Calculated properties

orthorhombic Zr₂CuP (Amm2)
functional: PET-OMat-S (machine-learned potential)
incompressibility: 139 GPa

KLiHgTe2 (I-4m2)
functional: DFT-PBEsol
incompressibility: 22 GPa

tetragonal Sc₃OsRuAu (I4/mmm)
functional: PET-OMAD-S (machine-learned potential)
incompressibility: 136 GPa

rhombohedral MgCdZn₅S₇ (R3m)
functional: MACE-MPA-0 (machine-learned potential)
incompressibility: 64 GPa

trigonal Mg₂Y₃In (P3̄m1)
functional: DFT-PBEsol
incompressibility: 52 GPa

BaAl2TiO6 (R-3)
functional: PET-OMat-S (machine-learned potential)
incompressibility: 109 GPa

cubic LaNiSb (F4̄3m)
functional: DFT (LDA)
incompressibility: 96 GPa

hexagonal Zr₂Zn₂GaGe (P6̄m2)
functional: DFT-PBEsol
incompressibility: 126 GPa

orthorhombic RbNa₂P (Pmmn)
functional: DFT-PBEsol
incompressibility: 17 GPa

monoclinic Pd₃Pt₃Ag₂ (C2/m)
functional: PET-MAD-S 1.6 (machine-learned potential)
incompressibility: 175 GPa

tetragonal FeAg₂Cu (P4/mmm)
functional: PET-OMat-S (machine-learned potential)
incompressibility: 111 GPa

rhombohedral HfGe₃Si₂N₈ (R3m)
functional: DFT-PBEsol
incompressibility: 243 GPa

Sc6BCSn2 (Fm-3m)
functional: PET-OMAD-S (machine-learned potential)
incompressibility: 94 GPa

rhombohedral Y₂Ru₃Cu (R3̄m)
functional: MACE-MPA-0 (machine-learned potential)
incompressibility: 143 GPa

tetragonal Hf₂Au₂CuZnAl₂ (P4̄m2)
functional: DFT-PBEsol
incompressibility: 144 GPa

tetragonal TiVW (P4/nmm)
functional: MACE-MPA-0 (machine-learned potential)
incompressibility: 166 GPa